low-density amorphous InGaZnO4 (5.53 g/cm³), In atom (bonded to 6 O at 2.09 to 2.41 Å), melt-quench model no. 4, without defects; HSE06 on r²SCAN geometries (remark: such values missed their lab check, which had only other elements; a learned potential made the glass); ¹¹⁵In nuclear quadrupole coupling constant (C_Q) -153 MHz